DFT results

According to HSE06@PBE, monoclinic In₂SrBaO₅ (Cc) has a theoretical E_gap of 2.22 eV. At the GGA-PBEsol level, hexagonal Mo₃W₂N₅ (P6̄m2) (ε_biax = -1.6% in the (0001) plane) (remark: doubtful) shows a density of states within about 0.2 eV of the Fermi energy of 0.543 states/eV per atom and a ΔE vs. the undeformed cell of 11.21 meV atom⁻¹.